| Formula | Symmetry | Case | Functional | Remark | Result | measured |
|---|---|---|---|---|---|---|
| orthorhombic Y2Co2Cu intermetallic | Immm | lattice parameters set to Y2Ir2Cu values | HSE06 | - | electronic DOS in a window of about ±0.2 eV centered on the Fermi energy 0.515 states/eV per atom; spin polarization near the Fermi level -32.41 %; largest local magnetic moment (spin contribution) 1.838 μ_B | - |
| orthorhombic Rb2PbSb2 (rubidium lead antimonide) | Ibam | - | vdW-DF-C09 | - | min. optical phonon freq. at Γ (imag. as negative) 30.13 cm⁻¹ | - |
| hexagonal Ba2LiAuAs2 (barium lithium gold arsenide) | P-6m2 | biaxial ε∥ = -2%, (10-10) plane | r2SCAN+rVV10 | - | electronic DOS in a window of about ±0.2 eV centered on the Fermi energy 0.018 states/eV per atom; E_strain 7.052 meV/atom; average in-plane normal stress (+ tensile, − compressive) -2.148 GPa | - |
| tetragonal RbCl2F | P4/mmm | - | LDA | - | formation energy from the elements -1.6 eV/atom | - |
| monoclinic ordered WSi0.5Ge0.5 | P2/m | lattice parameters set to Ti2SiGe values | PBEsol | doubtful: a control may not isolate what it is meant to, or may not be quite as described | electronic DOS in a window of about ±0.2 eV centered on the Fermi energy 0.807 states/eV per atom; Fermi velocity averaged over the Fermi surface 4.520 10⁵ m/s; directionally averaged bare plasma frequency 6.271 eV; directionally averaged resistivity–mean free path product 7.024 10⁻¹⁶ Ω m² | - |
| orthorhombic RbO2Cl | Cmcm | biaxial ε∥ = -1%, (001) plane | r2SCAN+D4 | - | min. optical phonon freq. at Γ (imag. as negative) 28.37 cm⁻¹; relative permittivity εr (electronic contribution, averaged over directions) 2.508; direction-averaged n(0) 1.584 | - |
| AlInGa2Sb3As | Cm | - | PBEsol | - | elastic-constant Debye temperature TD 254.2 K | - |
| VPt | P4/mmm | -2% uniaxial strain along [001] | HSE06 | - | electronic DOS in a window of about ±0.2 eV centered on the Fermi energy 0.421 states/eV per atom; Fermi velocity averaged over the Fermi surface 6.918 10⁵ m/s; E_strain 6.100 meV/atom; uniaxial stress (tension positive) -7.145 GPa | - |
| TiPtGe | P-6m2 | - | OFR2 | - | formation energy from the elements -0.8 eV/atom | - |
| LaAl | Pm-3m | - | PBEsol | - | formation energy from the elements -0.3 eV/atom | - |
| orthorhombic Hf2Sn intermetallic | Cmmm | biaxial ε∥ = +2%, (100) plane | LDA | - | calculated VBM–CBM gap 0.0 eV | - |
| tetragonal SrRhGa6 intermetallic | P4/mmm | - | r2SCAN | - | electronic DOS in a window of about ±0.2 eV centered on the Fermi energy 0.306 states/eV per atom | - |
| In4Ga3AlAs8 | P-4m2 | - | r2SCAN | - | density ρ 5.267 g/cm³; average nearest-neighbor distance ⟨dNN⟩ 2.516 Å; lattice parameter a 4.156 Å; c-axis length 23.63 Å; ⟨dNN⟩ (As site, 4-fold coordination) 2.551 Å | - |
| rhombohedral AlBAsSb | R3m | - | PBEsol | doubtful: the cell's symmetry or starting geometry may have kept it from a lower structure | electronic DOS in a window of about ±0.2 eV centered on the Fermi energy 0.270 states/eV per atom; Fermi velocity averaged over the Fermi surface 4.751 10⁵ m/s | - |
| hexagonal BaMgAu intermetallic | P-6m2 | - | PBEsol | without LO-TO splitting | highest optical phonon frequency at Γ 227 cm⁻¹ | - |
| rhombohedral HfAs (hafnium arsenide) | R3m | - | LDA | - | atomic volume 19 Å³/atom | - |
| IrSF | R3m | - | vdW-DF3-opt1 | - | atomic volume 16 Å³/atom | - |
| La2CoGaSb | P4/mmm | - | vdW-DF-cx | - | electronic DOS in a window of about ±0.2 eV centered on the Fermi energy 0.503 states/eV per atom | - |
| rhombohedral Tl2SrPbBr6 (thallium strontium lead bromide) | R3 | - | r2SCAN | - | lattice parameter a 8.141 Å; c-axis length 20.39 Å; density ρ 5.036 g/cm³; average nearest-neighbor distance ⟨dNN⟩ 3.093 Å | - |
| orthorhombic ordered Hf0.5Zr0.5O2 | Cmmm | - | r2SCAN | - | modulus of rigidity (Hill average) 105.2 GPa; VRH-averaged elastic modulus E 273.0 GPa; Poisson's ratio νH in the Hill approximation 0.297; polycrystalline longitudinal elastic wave velocity vl 7.064 km/s; transverse acoustic velocity vT in polycrystalline form 3.795 km/s | - |
| orthorhombic ordered Sc0.75Ga0.25N | Pmmm | biaxial ε∥ = +2.4%, (010) plane | PBEsol0 | - | calculated VBM–CBM gap 2.2 eV | - |
| cubic BeO (beryllium oxide) | Fm-3m | - | WC | - | formation energy from the elements -2.4 eV/atom | BeO (P63mc): formation enthalpy = -147.3 kcal/mol, or -3.194 eV/atom (298 K) |
| tetragonal RbLi2TeF | P4/mmm | - | SevenNet-0 (machine-learned potential) | without LO-TO splitting | highest optical phonon frequency at Γ 296 cm⁻¹ | - |
| tetragonal BeCdGeO4 | I-4 | - | LDA | - | hole conductivity effective mass (directional harmonic mean) 2.086 mₑ | - |